First-principles data

Calculations on an Ag substitutional on Ru (site 2 of 3) in Ru5Ni3 in P-6m2, No. 187 (20% Ag-doped) with SCAN yield a N(E) within ~0.4 eV of E_F of 1.162 states/eV per atom.

With DFT-PBEsol, we obtain for SrRh2SiAs in I4mm, No. 107 a volume per atom of 17.9 A^3/atom.

With optB88-vdW, we obtain for IrPd2Zn5 in I4/mmm, No. 139 a N(E) within ~0.4 eV of E_F of 0.291 states/eV per atom.

Calculations on Li2SrSnSe4(100) in I-42m, No. 121 (10.5 Å thick) with TASK yield a valence band maximum below the vacuum level of 6.59 eV.

Calculations on LiIrBi2O6 in R3, No. 146 with r²SCAN+rVV10+SOC yield a N(E) within ~0.4 eV of E_F of 0.369 states/eV per atom.

With DFT-r2SCAN, we obtain for a neutral Te vacancy (site 7 of 9) in a sheet of Hf4ZrSTe9 (30-atom simulation cell, with respect to the elemental phases) an E_form of 2.86 eV.

Calculations on TiAl3N4 in I4/mmm with DFT-PBEsol yield a volume per atom of 8.6 A^3/atom.

With DFT-HSE06, we obtain for Cs2MoOBr5(100) in I4mm, No. 107 (11.2 Å thick) a CBM depth below vacuum of 4.31 eV.

With DFT-HSE06, we obtain for ScTi3In3(0001) in P63/m, No. 176 (11.7 Å thick) a computed VBM–CBM gap of 0.00 eV.

Calculations on MnNi4Ge(100) in C2/m, No. 12 (15.0 Å thick) with DFT-HSE06 yield a computed VBM–CBM gap of 0.00 eV.

Calculations on a Te substitutional on Br in LiBr in P42/mnm, No. 136 (site fraction 1/16) with PBEsol+D3(BJ) yield a net spin magnetic moment per cell of 1 Bohr magnetons and a maximum local spin moment of 0.792 Bohr magnetons.

Calculations on CsNaHgF6 in P312, No. 149 with SevenNet-l3i5 (machine-learned potential) (remark: doubtful: the cell is unstable against strain in DFT) yield a C44 of 7.03 GPa, a Hill-averaged Poisson ratio of 0.319, a v_L (polycrystal) of 2.374 km s⁻¹, a S-wave velocity of the polycrystalline material of 1.224 km s⁻¹ and a Debye temperature Θ_D from the average sound velocity of 146.2 K.

With DFT-r2SCAN, we obtain for L12 TiAl3 in Pm-3m a lattice parameter along the a axis of 3.954 Å, a crystal density of 3.461 g/cm³, an average nearest-neighbour interatomic distance of 2.796 Å and an average distance from Ti to its 12 nearest neighbors of 2.796 Å. Experiment gives it a = 3.967 Å (metastable L1_2, AuCu3 type, made by mechanical alloying). Experiment gives TiAl3 (I4/mmm) a density of 3.36 g/cm³.

With DFT-HSE06, we obtain for a Te substitutional on Se in stannite Cu2HgSnSe4 (site fraction 1/16) a computed largest energy gap near the Fermi level of 0.359 eV and a computed energy separation between the highest filled and lowest empty states of 0.359 eV. Experiment gives undoped Cu2HgSnSe4 (tetragonal, I-42m) a band gap of 0.17 eV.

Calculations on a slab cut parallel to the (11-20) plane of CaLa2Ir (slab thickness of about 8 Å, indexed in the ordered cell, Ca atoms nearest the surface replaced with Ba) with DFT-PBEsol yield a WF of 2.70 eV.

Calculations on 4H-NbSe2 with TM yield a N(E) within ~0.4 eV of E_F of 0.737 states/eV per atom.